With DFT-HSE06, we obtain for an N dangling bond (backed by two Si) near the interface of SiO2 on Si3N4 (6.0 Å into the amorphous Si3N4 from interface 2) (remark: one site in one model; this method missed its lab check) a transition level above valence band of amorphous Si3N4 (0/-1) of 1.36 eV.